SnTiHf$_{9}$O$_{21}$ (space group P$\bar{1}$) was studied in HSE06, where its calculated lowest direct bandgap equals 2.69 eV.